Computed values

| crystal | space group | system | experiment | functional | remark | result |
|---|---|---|---|---|---|---|
| Re4As6S3 | #160 | +1% uniaxial strain along [11-20] | - | PBEsol | doubtful | mean density of states in a window of roughly ±0.4 eV centred on EF 0.102 states/eV per atom |
| MnS | Fm-3m | - | a = 5.21 Å (NaCl type (B1), 299 K); MnS (α, cubic, Fm-3m): density 4 g/cm³ (298 K) | PBEsol | not the ground state | density ρ 4.763 g/cc; mean nearest-neighbour distance 2.475 Å; cell parameter a 4.950 Å; mean distance between the manganese site and the 6 closest atoms 2.475 Å |
| ordered Ga0.5Al0.5P | #156 | P3m1 order with 38% unlike pairs | - | GFN1-xTB (tight binding) | - | volume per atom 22 Å³/atom |
| Zn2SnGeO6 | #146 | +1.2% biaxial strain in the (0001) plane | - | rigid-ion Morse (force field) | - | volume per atom 11 Å³/atom |